Simulation summary

| formula | space group | system | method | remark | result |
|---|---|---|---|---|---|
| Au₈TaHf₃ | Immm | - | r2SCAN+SOC | - | N(E) within ~0.4 eV of E_F 0.370 states/eV per atom |
| Ni₂PdCo₃Fe₆ | P4/mmm | - | hybrid DFT (HSE06) | - | N(E) within ~0.4 eV of E_F 0.276 states/eV per atom; degree of spin polarisation around E_F -23.22 %; highest spin moment of any atom 3.370 μ_B |
| Ga₆S₂Se₂Te₅ | C2/m | - | DFT-LDA | - | N(E) within ~0.4 eV of E_F 0.197 states/eV per atom |
| VMo₃S₈ | Imm2 | - | r2SCAN+rVV10 | - | N(E) within ~0.4 eV of E_F 0.270 states/eV per atom |
| Cu₂PdFe | I4̄m2 | parallel spin configuration | hybrid DFT (HSE06) | - | N(E) within ~0.4 eV of E_F 0.273 states/eV per atom; degree of spin polarisation around E_F -22.43 %; highest spin moment of any atom 3.358 μ_B |
| Ag4Sn3Se8 | R-3m | - | OFR2 | - | N(E) within ~0.4 eV of E_F 0.289 states/eV per atom |
| VTaSi₆C₈ | Pm | uniaxially strained by -3% along [100] | optB88-vdW | - | N(E) within ~0.4 eV of E_F 0.244 states/eV per atom; degree of spin polarisation around E_F 3.74 %; highest spin moment of any atom 0.535 μ_B |
| Ta₆Te | C2/c | - | r2SCAN+SOC | - | N(E) within ~0.4 eV of E_F 0.612 states/eV per atom |
| Zr4S5Se2Te | P3m1 | at 2 GPa | HSE06+D3(BJ) | doubtful: the average over energy may be far from the value at the Fermi level itself, and can even change the other way | N(E) within ~0.4 eV of E_F 0.247 states/eV per atom |
| Pt₆Rh₂CoSc₃ | C2/m | (001) in-plane biaxial strain of -1.2% | DFT (r2SCAN) | - | N(E) within ~0.4 eV of E_F 0.633 states/eV per atom; degree of spin polarisation around E_F -10.29 %; highest spin moment of any atom 2.123 μ_B; strain energy 5.852 meV/atom; average in-plane normal stress (+ tensile, − compressive) -5.281 GPa |
| Cd₃Pb₃S₂Te₄ | P4mm | - | DFT (r2SCAN) | - | N(E) within ~0.4 eV of E_F 0.195 states/eV per atom |
| BiAgPd₃Ni₃ | Amm2 | spin-restricted | HISS | - | N(E) within ~0.4 eV of E_F 0.578 states/eV per atom |
| Bi2Sn3Sb6 | R3m | - | vdW-DF3-opt1 | - | N(E) within ~0.4 eV of E_F 0.396 states/eV per atom |
| pyrite-type PdS₂ | Pa3̄ | pressure: 4 GPa | DFT (r2SCAN) | - | N(E) within ~0.4 eV of E_F 0.537 states/eV per atom |
| WHfN₂ | P6̄ | +1.6% equibiaxial strain in (101̄0), other strain components zero | LAK | - | N(E) within ~0.4 eV of E_F 0.164 states/eV per atom |
| full-Heusler GaCo₂Hf | - | - | DFT (r2SCAN) | - | N(E) within ~0.4 eV of E_F 0.378 states/eV per atom; degree of spin polarisation around E_F 62.75 %; highest spin moment of any atom 0.732 μ_B |
| La3Au3Al4Ga2 | Cm | +5.4% shear strain between [001] and [010] | DFT (r2SCAN) | - | N(E) within ~0.4 eV of E_F 0.477 states/eV per atom; strain energy 5.160 meV/atom; tangential stress 1.424 GPa |
| PdCoO₃ | R3c | R3 chemical order, 100% hetero-pairs | DFT (r2SCAN) | - | N(E) within ~0.4 eV of E_F 0.552 states/eV per atom; total energy with respect to the R3̄-ordered phase 19.97 meV/atom |
| Ni₂Ru₄Lu₅Y | I4/mmm | pressure: 4.5 GPa | DFT (PBEsol) | - | N(E) within ~0.4 eV of E_F 0.508 states/eV per atom |
| SnTeSe | P3̄m1 | - | rev-vdW-DF2 | - | N(E) within ~0.4 eV of E_F 0.508 states/eV per atom |
| HfNbTaTiC4 | P-1 | -2.4% biaxial strain in the (100) plane | r2SCAN+SOC | - | N(E) within ~0.4 eV of E_F 0.268 states/eV per atom |
| N₂Se₃O₂ | C2/c | - | rev-vdW-DF2 | doubtful | N(E) within ~0.4 eV of E_F 0.119 states/eV per atom |
| U₃O₈ | Cmmm | - | DFT (PBEsol) | doubtful | N(E) within ~0.4 eV of E_F 0.905 states/eV per atom; degree of spin polarisation around E_F 70.02 % |
| Al₂Ni₄IrRuC | P4/mmm | - | hybrid DFT (HSE06) | - | N(E) within ~0.4 eV of E_F 0.311 states/eV per atom |
| Fe₆HfGe₄Si₂ | P6/mmm | - | hybrid DFT (HSE06) | doubtful: this method may have relaxed the cell to another structure than the given one | N(E) within ~0.4 eV of E_F 0.256 states/eV per atom; highest spin moment of any atom 2.886 μ_B |
| WTaO₅ | C2/c | using the VWO₅ cell parameters | DFT (PBEsol) | - | N(E) within ~0.4 eV of E_F 0.395 states/eV per atom |
| NbHf₃C₂Si₂ | P3̄m1 | P3̄m1 chemical order, 17% hetero-pairs | WC | - | N(E) within ~0.4 eV of E_F 0.407 states/eV per atom |
| Mo₃TiSe₆Te₂ | Imm2 | pressure: 4 GPa | vdW-DF-cx | - | N(E) within ~0.4 eV of E_F 0.406 states/eV per atom |
| SnGa₂Pd₃Sr₃ | Imm2 | - | r2SCAN+SOC | - | N(E) within ~0.4 eV of E_F 0.450 states/eV per atom |
| C₁₂H₁₂Cl₄AuN₂ | P1̄ | - | rVV10 | doubtful: a missing or small moment may come from starting with too little spin, or none | N(E) within ~0.4 eV of E_F 0.113 states/eV per atom |
| NiCo₃Ta₂Si₆ | R3m | - | DFT (r2SCAN) | - | N(E) within ~0.4 eV of E_F 0.327 states/eV per atom |
| Ga₃Se₃S | R3̄m | - | DFT (PBEsol) | - | N(E) within ~0.4 eV of E_F 0.268 states/eV per atom; isotropic shear modulus μ (Hill approximation) 19.82 GPa; polycrystalline Young's modulus (Hill) 54.09 GPa; elastic modulus C11 96.77 GPa; elastic modulus C12 49.43 GPa; elastic modulus C13 48.65 GPa |